First-principles data

HSE06 band edges on the r2SCAN+rVV10 line-up run on (001)-oriented polar orthorhombic HfO₂ (space group Pca2_1) between short-circuited hafnium-terminated HfN(111) electrodes, single-domain slab with 8 cation planes, rock-salt-structured HfN strained to match it, abrupt contacts, P = 0 for cubic fluorite (remark: this method missed its lab check; the electrode is strained by up to 5.8%) finished: electron barrier (interface that the polarization points away from) = 1.54 eV, electron barrier (interface that the polarization points toward) = 2.27 eV, hole barrier (interface that the polarization points away from) = 4.63 eV, hole barrier (interface that the polarization points toward) = 3.91 eV
r2SCAN+rVV10 run on a shorted capacitor of tetragonal (P4mm) BaTiO3 (001) on SrO-ended SrRuO3(001) and under Pd(001), 17 cation planes thick, ending in TiO2, cubic perovskite SrRuO3 and fcc Pd strained to fit the film, abrupt single-domain model, polarized away from the top interface, reached by spontaneous reversal from the opposite polarity (remark: the same calculation in HSE06 missed its lab check; sensitive to spin; a band edge is near the Fermi level in r2SCAN+rVV10, so carriers may spill into the film) finished: electron barrier (interface that the polarization points away from) = 0.50 eV, electron barrier (interface that the polarization points toward) = 0.21 eV, hole barrier (interface that the polarization points away from) = 1.73 eV, hole barrier (interface that the polarization points toward) = 2.01 eV
PBEsol with a finer k-mesh on r2SCAN+rVV10 geometries run on wurtzite Al₀.₆₇Sc₀.₃₃N(0001) film sandwiched between two Pt(111) electrodes under short-circuit boundary conditions, 8 cation planes thick, ordered alloy with zigzag chains of the rarer cation, fcc Pt strained to fit the film, abrupt single-domain model, with Hf in place of all the outermost cations at its top interface, polarized toward the top interface (remark: the same calculation in HSE06 missed its lab check) finished: electron barrier (interface that the polarization points away from) = 1.29 eV, electron barrier (interface that the polarization points toward) = 0.76 eV, hole barrier (interface that the polarization points away from) = 1.26 eV, hole barrier (interface that the polarization points toward) = 1.79 eV
RPBE on r2SCAN+rVV10 geometries run on short-circuited WN(0001)/ZnO(0001)/WN(0001) capacitor with a wurtzite film and N-terminated electrodes, thickness = 8 cation planes, misfit strain applied to the NiAs-type WN electrodes, abrupt interfaces and a single domain assumed (remark: the same calculation in HSE06 missed its lab check; an electrode reconstructed; a band edge is near the Fermi level in r2SCAN+rVV10, so carriers may spill into the film) finished: electron barrier (interface that the polarization points away from) = -0.04 eV, electron barrier (interface that the polarization points toward) = 0.23 eV, hole barrier (interface that the polarization points away from) = 0.96 eV, hole barrier (interface that the polarization points toward) = 0.68 eV
HSE06 band edges on the r2SCAN+rVV10 line-up run on a shorted capacitor of wurtzite Al0.86B0.14N (0001) between Mo(111) electrodes, 8 cation planes thick, ordered alloy with zigzag chains of the rarer cation, bcc Mo strained to fit the film, abrupt single-domain model (remark: this method missed its lab check) finished: electron barrier (interface that the polarization points away from) = 3.32 eV, electron barrier (interface that the polarization points toward) = 2.50 eV, hole barrier (interface that the polarization points away from) = 2.50 eV, hole barrier (interface that the polarization points toward) = 3.32 eV
HSE06 band edges on the r2SCAN+rVV10 line-up run on zero-bias MIM junction of FE ZrO₂(001) (Pca2_1) with Mo(110) on both sides, 8 cation planes thick, bcc Mo strained to fit the film, abrupt single-domain model, polarization counted from cubic fluorite, with 1/2 O removed and 1/2 N added for each outermost cation at its top interface, polarized away from the top interface (remark: this method missed its lab check) finished: electron barrier (interface that the polarization points away from) = 1.70 eV, electron barrier (interface that the polarization points toward) = 1.78 eV, hole barrier (interface that the polarization points away from) = 3.84 eV, hole barrier (interface that the polarization points toward) = 3.76 eV
PBEsol with a finer k-mesh on r2SCAN+rVV10 geometries run on Pca2_1 Hf₀.₅Zr₀.₅O₂(111) ferroelectric capacitor with Ir(111) electrodes under short-circuit boundary conditions, 6 cation planes thick, ordered alloy, fcc Ir strained to fit the film, abrupt single-domain model, polarization counted from cubic fluorite, with 1/2 H added for each outermost cation at its top interface, polarized away from the top interface (remark: the same calculation in HSE06 missed its lab check) finished: electron barrier (interface that the polarization points away from) = 1.88 eV, electron barrier (interface that the polarization points toward) = 1.97 eV, hole barrier (interface that the polarization points away from) = 2.13 eV, hole barrier (interface that the polarization points toward) = 2.04 eV
PBEsol on r2SCAN+rVV10 geometries run on zero-bias MIM junction of FE Hf₀.₅Zr₀.₅O₂(001) (Pca2_1) with Mo(110) on both sides, 8 cation planes thick, ordered alloy, bcc Mo strained to fit the film, single domain, polarization counted from cubic fluorite, with Si in place of all the outermost cations at its top interface, polarized away from the top interface (remark: the same calculation in HSE06 missed its lab check) finished: electron barrier (interface that the polarization points away from) = 1.44 eV
spin-polarized r2SCAN+rVV10 on geometries relaxed without spin run on a shorted capacitor of polar (Pca21) Hf0.5Zr0.5O2 (001) between O-ended IrO2(100) electrodes, 8 cation planes thick, ordered alloy, rutile IrO2 strained to fit the film, abrupt single-domain model, polarization counted from cubic fluorite, with 1 O added for each outermost cation at its top interface, polarized away from the top interface (remark: the same calculation in HSE06 missed its lab check; the film became distorted at an interface) finished: electron barrier (interface that the polarization points away from) = 3.87 eV, electron barrier (interface that the polarization points toward) = 1.83 eV, hole barrier (interface that the polarization points away from) = 0.75 eV, hole barrier (interface that the polarization points toward) = 2.80 eV
PBEsol on r2SCAN+rVV10 geometries run on Pca2_1 Hf₀.₅Zr₀.₅O₂(001) ferroelectric capacitor with Cu(001) electrodes under short-circuit boundary conditions, single-domain ordered-alloy film of 8 cation layers, abrupt interfaces, fcc-Cu coherently strained to the film, cubic fluorite as the polarization reference (remark: the same calculation in HSE06 missed its lab check) finished: electron barrier (interface that the polarization points away from) = 1.53 eV, electron barrier (interface that the polarization points toward) = 1.85 eV, hole barrier (interface that the polarization points away from) = 2.50 eV, hole barrier (interface that the polarization points toward) = 2.18 eV
RPBE on r2SCAN+rVV10 geometries run on shorted capacitor of monoclinic (P21/c) ZrO2 (001) between Ni(001) electrodes, thickness 8 cation planes, lattice fixed to that of the polar phase, twofold (a) axis along the long axis of the polar phase, fcc Ni electrodes matched to the film, abrupt single-domain (remark: the same calculation in HSE06 missed its lab check) finished: electron barrier (mean of both interfaces) = 1.00 eV, hole barrier (mean of both interfaces) = 2.77 eV
r2SCAN+rVV10 run on WZ Al₀.₆₇Sc₀.₃₃N(0001) between (0001)-oriented ruthenium plates with no voltage across them, 8 cation planes thick, ordered alloy with zigzag chains of the rarer cation, hcp Ru strained to fit the film, abrupt single-domain model, with 1/3 N added for each outermost cation at its top interface, polarized away from the top interface (remark: the same calculation in HSE06 missed its lab check) finished: electron barrier (interface that the polarization points away from) = 2.00 eV, electron barrier (interface that the polarization points toward) = 1.70 eV, hole barrier (interface that the polarization points away from) = 1.24 eV, hole barrier (interface that the polarization points toward) = 1.54 eV
HSE06 band edges on the r2SCAN+rVV10 line-up run on zero-bias MIM junction of FE Hf₀.₅Zr₀.₅O₂(001) (Pca2_1) with W(110) on both sides, 8 cation monolayers, chemically ordered alloy, epitaxially strained bcc W, ideal abrupt monodomain, nonpolar reference cubic fluorite, Ru substituted for the electrode metal in the plane next to the film at the top interface, P pointing into the top interface (remark: this method missed its lab check; an electrode reconstructed) finished: electron barrier (interface that the polarization points away from) = 2.04 eV, electron barrier (interface that the polarization points toward) = 2.90 eV, hole barrier (interface that the polarization points away from) = 3.75 eV, hole barrier (interface that the polarization points toward) = 2.89 eV
r2SCAN+rVV10 run on (001)-oriented polar orthorhombic Hf₀.₅Zr₀.₅O₂ (space group Pca2_1) between short-circuited titanium-terminated TiN(111) electrodes, 8 cation planes thick, ordered alloy, rock-salt TiN strained to fit the film, single domain, polarization counted from cubic fluorite, with Ga in place of all the outermost cations and 1/2 O removed for each outermost cation at its top interface, polarized toward the top interface (remark: the same calculation in HSE06 missed its lab check; an interface reacted) finished: electron barrier (interface that the polarization points away from) = 1.00 eV, electron barrier (interface that the polarization points toward) = 1.60 eV, hole barrier (interface that the polarization points away from) = 3.61 eV, hole barrier (interface that the polarization points toward) = 3.02 eV
PBEsol on r2SCAN+rVV10 geometries run on a shorted capacitor of polar (Pca21) Hf0.5Zr0.5O2 (111) between Ru(0001) electrodes, 6 cation planes thick, ordered alloy, hcp Ru strained to fit the film, abrupt single-domain model, polarization counted from cubic fluorite, with W in place of the metal of the electrode's first plane at its top interface, polarized away from the top interface (remark: the same calculation in HSE06 missed its lab check) finished: electron barrier (interface that the polarization points away from) = 1.32 eV, electron barrier (interface that the polarization points toward) = 1.76 eV, hole barrier (interface that the polarization points away from) = 2.68 eV, hole barrier (interface that the polarization points toward) = 2.24 eV
r2SCAN+rVV10 run on a shorted capacitor of tetragonal (P4mm) PbZr0.5Ti0.5O3 (001) between Ru(0001) electrodes, 11 cation planes thick, ending in PbO, ordered alloy, hcp Ru strained to fit the film, single domain (remark: the same calculation in HSE06 missed its lab check; an interface reacted) finished: electron barrier (interface that the polarization points away from) = 0.78 eV, electron barrier (interface that the polarization points toward) = 1.44 eV, hole barrier (interface that the polarization points away from) = 2.01 eV, hole barrier (interface that the polarization points toward) = 1.35 eV
LDA on r2SCAN+rVV10 geometries run on shorted Hf₀.₅Zr₀.₅O₂-based FeCAP (Pca21 phase, (001) orientation) with CoSi₂(001) electrodes terminated by silicon, 8 cation planes thick, ordered alloy, fluorite-type CoSi2 strained to fit the film, abrupt single-domain model, polarization counted from cubic fluorite, with 1/2 N added for each outermost cation at its top interface, polarized away from the top interface (remark: the same calculation in HSE06 missed its lab check; the electrode is strained by up to 5.1%) finished: electron barrier (interface that the polarization points away from) = 0.95 eV, electron barrier (interface that the polarization points toward) = 1.23 eV, hole barrier (interface that the polarization points away from) = 3.01 eV, hole barrier (interface that the polarization points toward) = 2.72 eV
r2SCAN+rVV10 run on a shorted capacitor of wurtzite Al0.67Sc0.33N (0001) between Mo(110) electrodes, 8 cation planes thick, ordered alloy with zigzag chains of the rarer cation, bcc Mo strained to fit the film, abrupt single-domain model, with Ru in place of the metal of the electrode's first plane at its top interface, polarized toward the top interface (remark: the same calculation in HSE06 missed its lab check; an electrode reconstructed) finished: electron barrier (interface that the polarization points away from) = 1.06 eV, electron barrier (interface that the polarization points toward) = 1.31 eV, hole barrier (interface that the polarization points away from) = 2.28 eV, hole barrier (interface that the polarization points toward) = 2.03 eV
LDA on r2SCAN+rVV10 geometries run on FE BaTiO₃ (tetragonal, P4mm, (001) orientation) contacted on both sides by VN(001) electrodes shorted together, 16 cation planes thick, ending in TiO2 below and BaO above, rock-salt VN strained to fit the film, abrupt single-domain model, polarized away from the top interface (remark: the same calculation in HSE06 missed its lab check; carriers spilled into the film in r2SCAN+rVV10, so barriers and fields reflect a pinned band edge, not the interface) finished: electron barrier (interface that the polarization points away from) = -0.44 eV, electron barrier (interface that the polarization points toward) = -0.11 eV, hole barrier (interface that the polarization points away from) = 2.22 eV, hole barrier (interface that the polarization points toward) = 1.89 eV
PBEsol on r2SCAN+rVV10 geometries run on Pca2_1 Hf₀.₅Zr₀.₅O₂(111) ferroelectric capacitor with Rh(111) electrodes under short-circuit boundary conditions, 6 cation planes thick, ordered alloy, fcc Rh strained to fit the film, abrupt single-domain model, polarization counted from cubic fluorite, with 1/2 O added and 1/2 H added for each outermost cation at its top interface, polarized away from the top interface (remark: the same calculation in HSE06 missed its lab check) finished: electron barrier (interface that the polarization points away from) = 2.00 eV, electron barrier (interface that the polarization points toward) = 1.93 eV, hole barrier (interface that the polarization points away from) = 2.04 eV, hole barrier (interface that the polarization points toward) = 2.11 eV
PBEsol on r2SCAN+rVV10 geometries run on zero-bias MIM junction of FE HfO₂(001) (Pca2_1) with Mo(110) on both sides, 8 cation planes thick, electrodes of bcc molybdenum strained to match the film, sharp single-domain model, polarization counted from cubic fluorite, 1/2 O removed and 1/2 N added for every outermost cation at the top interface, polarized toward the top interface (remark: the same calculation in HSE06 missed its lab check) finished: electron barrier (interface that the polarization points away from) = 1.54 eV, electron barrier (interface that the polarization points toward) = 1.31 eV, hole barrier (interface that the polarization points away from) = 2.83 eV, hole barrier (interface that the polarization points toward) = 3.06 eV
LDA on r2SCAN+rVV10 geometries run on (001)-oriented polar orthorhombic ZrO₂ (space group Pca2_1) between short-circuited titanium-terminated TiN(111) electrodes, 8 cation planes thick, rock-salt TiN strained to fit the film, abrupt single-domain model, polarization counted from cubic fluorite, with 1 O removed for each outermost cation at its top interface, polarized toward the top interface (remark: the same calculation in HSE06 missed its lab check; a band edge is near the Fermi level in r2SCAN+rVV10, so carriers may spill into the film; electrons in the film probably pin an interface's barrier; the film became distorted at an interface) finished: electron barrier (interface that the polarization points away from) = 0.71 eV, electron barrier (interface that the polarization points toward) = 0.17 eV, hole barrier (interface that the polarization points away from) = 3.11 eV, hole barrier (interface that the polarization points toward) = 3.65 eV
PBEsol on r2SCAN+rVV10 geometries run on a shorted capacitor of polar (Pca21) HfO2 (001) between Ti-ended TiN(111) electrodes, 8 cation planes thick, rock-salt TiN strained to fit the film, abrupt single-domain model, polarization counted from cubic fluorite, with 1 O removed for each outermost cation at its top interface, polarized toward the top interface (remark: the same calculation in HSE06 missed its lab check; electrons in the film probably pin an interface's barrier) finished: electron barrier (interface that the polarization points away from) = 0.87 eV, electron barrier (interface that the polarization points toward) = 0.32 eV, hole barrier (interface that the polarization points away from) = 3.48 eV, hole barrier (interface that the polarization points toward) = 4.02 eV
r2SCAN+rVV10 run on (001)-oriented monoclinic P21/c ZrO₂ between two Ta-ended TaN(111) electrodes, short-circuited, 8 cation planes thick, clamped to the polar phase's lattice, twofold axis a along the polar phase's long axis, rock-salt TaN strained to fit the film, abrupt single-domain model (remark: the same calculation in HSE06 missed its lab check) finished: electron barrier (mean of both interfaces) = 0.35 eV, hole barrier (mean of both interfaces) = 3.85 eV
r2SCAN+rVV10 run on shorted metal/ferroelectric/metal capacitor with a tetragonal PbTiO₃ (001) film (space group P4mm) between a SrO-ended SrRuO₃(001) bottom contact and a Pd(001) top contact, N = 17 cation planes, TiO₂ termination, cubic-perovskite SrRuO₃ and fcc Pd strained into registry with the film, abrupt monodomain model, down-polarized (remark: the same calculation in HSE06 missed its lab check; carriers spilled into the film in r2SCAN+rVV10, so barriers and fields reflect a pinned band edge, not the interface) finished: electron barrier (interface that the polarization points away from) = 0.96 eV, electron barrier (interface that the polarization points toward) = -0.36 eV, hole barrier (interface that the polarization points away from) = 1.02 eV, hole barrier (interface that the polarization points toward) = 2.34 eV